Computed values

## BiSbSe3 in R3m
PET-MAD-S 1.6+D3(BJ) (machine-learned potential) results
volume: 27.9 Å³ per atom

## Zn3Cd2S4Se in Cm
Stillinger-Weber (force field) results
volume: 22.4 Å³ per atom